With DD-PBE0 on HSE06 geometries, we obtain for interstitial Pt in wurtzite GaN (P63mc) (charge +3, spin 1/2, about C1 symmetry, nucleus: Ga with 4 N at 1.93 to 1.98 Å, 4.32 Å from the atom with the most spin) (remark: this charge is never the stable one; the isotropic part lacks core polarization) an isotropic ⁶⁹Ga hyperfine coupling a of 89.3 MHz and an axial ⁶⁹Ga hyperfine coupling b (A∥ = a + 2b) of 15.7 MHz.